DFT results

| compound | space group | case | functional | remark | result |
|---|---|---|---|---|---|
| Nb2O5 | Cmmm | +1.2% uniaxial strain along [100] | DFT (PBE) | - | strain energy 1.365 meV/atom; uniaxial tensile stress (negative in compression) 2.571 GPa |
| Ga6P5As | Pmm2 | +1.6% isotropic strain within the (100) plane | MACE-MPA-0 (machine-learned potential) | - | strain energy 5.296 meV/atom; average of the two in-plane principal stresses (tension taken as positive) 2.466 GPa |
| Ga3AlSbPAs2 | Pm | +0.75% biaxial strain in the (001) plane | GFN1-xTB (tight binding) | - | strain energy 1.003 meV/atom; average of the two in-plane principal stresses (tension taken as positive) 0.876 GPa |
| rock-salt ZnO | Fm-3m | +2% uniaxial strain along [110], other dimensions held | rigid-ion Morse (force field) | - | strain energy 3.732 meV/atom; uniaxial tensile stress (negative in compression) 6.436 GPa |
| SnSrO3 | R-3 | uniaxial strain ∥ [0001]: -3% | rigid-ion Morse (force field) | - | strain energy 5.126 meV/atom; uniaxial tensile stress (negative in compression) -3.644 GPa |
| Cd2Zn2S3Se | P3m1 | +1.5% uniaxial strain along [0001] | PBE+D4 | - | strain energy 1.378 meV/atom; uniaxial tensile stress (negative in compression) 1.336 GPa |
| hexagonal Na3Sb | P63/mmc | +1.6% biaxial strain parallel to (0001), zero out-of-plane strain | RPBE | - | strain energy 1.536 meV/atom; average of the two in-plane principal stresses (tension taken as positive) 0.761 GPa |
| ZnCdLi2F6 | R3 | -1% isotropic strain within the (11-20) plane | vdW-DF2 | - | strain energy 0.604 meV/atom; average of the two in-plane principal stresses (tension taken as positive) -0.879 GPa |
| NiPtCoFe | Pmmm | -2.4% isotropic strain within the (010) plane | EAM (force field) | - | strain energy 6.385 meV/atom; average of the two in-plane principal stresses (tension taken as positive) -3.946 GPa |
| MoSSe | - | freestanding sheet, uniaxial strain of +0.5% in the sheet plane, transverse to the shortest primitive vector | Stillinger-Weber (force field) | - | strain energy 0.222 meV/atom; in-plane uniaxial stress (+ tensile, − compressive) 0.480 N/m |
| CoNi3Si4 | R3 | -3% biaxial strain in the (0001) plane | PET-OMAD-S (machine-learned potential) | - | strain energy 19.79 meV/atom; average of the two in-plane principal stresses (tension taken as positive) -9.977 GPa |
| GaInAsSb | Pmm2 | -0.75% isotropic strain within the (010) plane | r2SCAN meta-GGA | - | strain energy 1.205 meV/atom; average of the two in-plane principal stresses (tension taken as positive) -0.864 GPa |
| AlInO3 | R32 | uniaxial strain ∥ [1-100]: +1.5% | DFT (PBEsol) | - | strain energy 1.752 meV/atom; uniaxial tensile stress (negative in compression) 3.706 GPa |
| SnCSi2O8 | C2 | -1.5% isotropic strain within the (001) plane | SCAN | doubtful: it includes the strain energy of another functional's geometry | strain energy -2.059 meV/atom |
| AgNO3 | R3c | uniaxial strain ∥ [0001]: -2% | MACE-MPA-0+D3(BJ) (machine-learned potential) | doubtful: it relaxed to a cell whose proportions differ from the given one's by over 8% | strain energy 0.545 meV/atom; uniaxial tensile stress (negative in compression) -0.647 GPa |
| AlMn2Sb | P21 | uniaxial strain ∥ [001]: +1% | MACE-MPA-0 (machine-learned potential) | - | strain energy 0.595 meV/atom; uniaxial tensile stress (negative in compression) 1.238 GPa |
| ordered Sn0.5Ge0.5Se2 | P21/c | +1.6% [010] uniaxial strain, lateral dimensions fixed | DFT-LDA | - | strain energy 0.683 meV/atom; uniaxial tensile stress (negative in compression) 0.676 GPa |
| GeSi4 | R-3m | -1% biaxial strain in the (0001) plane | GFN1-xTB (tight binding) | - | strain energy 2.480 meV/atom; average of the two in-plane principal stresses (tension taken as positive) -1.805 GPa |
| cubic perovskite TaKO3 | - | -2% isotropic strain within the (001) plane | r2SCAN meta-GGA | - | strain energy 18.18 meV/atom; average of the two in-plane principal stresses (tension taken as positive) -11.61 GPa |
| AlGa4InN6 | Cm | +2% biaxial strain parallel to (010), zero out-of-plane strain | GFN1-xTB (tight binding) | - | strain energy 7.237 meV/atom; average of the two in-plane principal stresses (tension taken as positive) 4.117 GPa |
| ZnCdSSe | P3m1 | +2% isotropic strain within the (0001) plane | Stillinger-Weber (force field) | - | strain energy 8.068 meV/atom; average of the two in-plane principal stresses (tension taken as positive) 2.709 GPa |
| SrBaSb4O12 | P2/m | -0.75% isotropic strain within the (001) plane | DFT (PBE) | - | strain energy 1.554 meV/atom; average of the two in-plane principal stresses (tension taken as positive) -1.943 GPa |
| TaRuPb2O6 | P4/mmm | uniaxial strain ∥ [001]: -1% | MACE-MPA-0 (machine-learned potential) | - | strain energy 0.755 meV/atom; uniaxial tensile stress (negative in compression) -1.819 GPa |
| ordered Mg0.5Zn0.5O | C2/m | uniaxial strain ∥ [010]: +3% | DFT (PBEsol) | - | strain energy 6.187 meV/atom; uniaxial tensile stress (negative in compression) 6.774 GPa |
| α-quartz SiO2 | P3121 | -1.5% biaxial strain parallel to (0001), zero out-of-plane strain | PET-OMat-S (machine-learned potential) | - | strain energy 1.929 meV/atom; average of the two in-plane principal stresses (tension taken as positive) -1.585 GPa |
| SnSiO4 | C2 | -3% biaxial strain in the (100) plane | SevenNet-l3i5 (machine-learned potential) | - | strain energy 5.092 meV/atom; average of the two in-plane principal stresses (tension taken as positive) -1.365 GPa |
| TiSi2O6 | C222 | +3% biaxial strain parallel to (001), zero out-of-plane strain | DFT (PBE) | - | strain energy 19.12 meV/atom; average of the two in-plane principal stresses (tension taken as positive) 6.374 GPa |
| ordered TiSi0.5Ge0.5 | Pmmm | +0.5% isotropic strain within the (001) plane | PET-OMat-S (machine-learned potential) | - | strain energy 0.598 meV/atom; average of the two in-plane principal stresses (tension taken as positive) 1.247 GPa |
| Mo2SSe2Te | P3m1 | +1.6% isotropic strain within the (0001) plane | MACE-MPA-0+D3(BJ) (machine-learned potential) | - | strain energy 5.800 meV/atom; average of the two in-plane principal stresses (tension taken as positive) 2.726 GPa |
| γ-GaSe | R3m | +1.5% biaxial strain in the (0001) plane | DFT-LDA | - | strain energy 3.883 meV/atom; average of the two in-plane principal stresses (tension taken as positive) 1.708 GPa |
| SnPbSeTe | P4/mmm | +3% [100] uniaxial strain, lateral dimensions fixed | DFT (PBE) | - | strain energy 6.171 meV/atom; uniaxial tensile stress (negative in compression) 2.136 GPa |
| GaInAl2TeSe3 | - | freestanding sheet, biaxial in-plane strain ε = +1% | PET-OMat-S (machine-learned potential) | - | strain energy 1.569 meV/atom; mean normal membrane stress (tension positive) 0.731 N/m |